Simulation summary

crystal	symmetry	system	functional	remark	result
4H-SiC	P63mc	As on Si's site next to Cl on C's site, on the hexagonal site of C and the hexagonal site of Si, net spin 0 μB at charge +2 and 1 μB at charge +1, in a metastable form at charge +2	HISS	depends on the cell's size; such barriers missed their lab check, and real ones can be far lower	Marcus activation energy for hole capture by the defect in charge state +1 1.68 eV
monoclinic Ga2O3	-	O-site Se (Se(O)), 4-fold Ga-coordinated O site, mean distance 2.01 Å, total magnetic moment 0 μB for q = +4 and 1 μB for q = +3, metastable configuration for q = +3	HISS	it has rearranged away from the named sites; one charge is never the lowest (negative U); an unsure charge correction; the host also self-traps holes; from an extrapolated curve; such barriers missed their lab check, and real ones can be far lower	Marcus activation energy for hole capture by the defect in charge state +3 0.04 eV